## underdense amorphous InGaZnO₄ of density 5.53 g/cm³, Zn atom (neighbours O at 1.97, 2.00, 2.02, 2.08 and 2.27 Å; nearest metal Ga at 2.77 Å; 2.77 Å from the defect) at interstitial H (charge 0; as H on metal; nearest metals Zn at 1.8 Å, Zn at 1.8 Å, Zn at 2.8 Å, Ga at 3.1 Å and Ga at 3.1 Å)
HSE06 on r2SCAN geometries results
remark: a learned potential made the glass; the structure isn't a minimum in HSE06; the isotropic part lacks core polarization; this form is never the stable one in HSE06
isotropic ⁶⁷Zn hyperfine coupling: -8.7 MHz
principal ⁶⁷Zn hyperfine value (smallest in size): -8.2 MHz
principal ⁶⁷Zn hyperfine value (middle in size): -8.7 MHz
principal ⁶⁷Zn hyperfine value (largest in size): -9.2 MHz